DFT results

r²SCAN predicts that CuAg (space group Pmma, No. 51) has a theoretical density of 9.837 g/cc, an average distance from each atom to its closest neighbor of 2.661 Å, a mean bond length at the Ag site for 12-fold coordination of 2.743 Å and a mean bond length at the Cu site for 12-fold coordination of 2.730 Å. Experiment gives CuAg (amorphous) a density of 9.75 g/cm³ (metallic glass).